Calculations on P-site As (As_P) in YPt3P (No. 6) (substitution level 1/6) with DFT (r2SCAN) yield a DOS near EF (about ±0.4 eV) of 0.461 states/eV per atom.

Calculations on V6AlSn (No. 200) with optB86b-vdW yield a DOS near EF (about ±0.4 eV) of 1.440 states/eV per atom.

Calculations on ZrAuCu (No. 187) with DFT (r2SCAN) yield a DOS near EF (about ±0.4 eV) of 0.593 states/eV per atom.

With mBEEF, we obtain for CrAg8 (No. 139) a DOS near EF (about ±0.4 eV) of 0.279 states/eV per atom and a highest spin magnetic moment among all atomic sites of 4.099 μB.

With OFR2, we obtain for LaZnAl (No. 129) a DOS near EF (about ±0.4 eV) of 0.785 states/eV per atom.

With hybrid DFT (HSE06), we obtain for Ga4AlAsSb4 (No. 160) a DOS near EF (about ±0.4 eV) of 0.032 states/eV per atom.

With r2SCAN+SOC, we obtain for YCo2AlC (No. 63) a DOS near EF (about ±0.4 eV) of 0.571 states/eV per atom.

With LAK, we obtain for a neutral Ge-on-Co antisite (Ge_Co) (6-fold site) in Ti4Co7Ge3Si3 (No. 160) (34-atom simulation cell) a DOS near EF (about ±0.4 eV) of 0.705 states/eV per atom.

With r2SCAN+D3(BJ)+SOC, we obtain for Al-site Sn (Sn_Al) (13-fold site) in IrAl2 (No. 157) (substitution level 1/36) a DOS near EF (about ±0.4 eV) of 0.227 states/eV per atom.

With rev-vdW-DF2, we obtain for L12 TiCo3 (Pm-3m) a DOS near EF (about ±0.4 eV) of 1.289 states/eV per atom, a spin polarization near the Fermi level of -45.30 % and a highest spin magnetic moment among all atomic sites of 0.970 μB.

With DFT (r2SCAN), we obtain for Ga-site Pb (Pb_Ga) (next to 1 P and 3 Sb) in InGa4P2Sb3 (No. 8) (substitution level 1/12) a DOS near EF (about ±0.4 eV) of 0.123 states/eV per atom.

With HSEsol, we obtain for Se-site Cl (Cl_Se) (site 2 of 2) in Sc4Se3S (No. 65) (substitution level 1/12) a DOS near EF (about ±0.4 eV) of 0.406 states/eV per atom.